rhombohedral InGa3P2As2 in R3m, at 8 GPa
functional: DFT (LDA)
calculated E_g: 0.4 eV

Zn2Ge2PAs3 in P1, -1% uniaxial strain along [100]
functional: DFT-PBEsol
mean atomic volume: 22 Å3/atom